PET-OMAD-S (machine-learned potential) predicts that Hf₂TiMoN₂ (Amm2) has a lowest q = 0 optical phonon frequency ν_opt (minus sign if imaginary) of 100.8 1/cm.
DFT-PBEsol gives Ag₃AsSe₄ (Pmn2₁) a lowest q = 0 optical phonon frequency ν_opt (minus sign if imaginary) of 13.33 1/cm.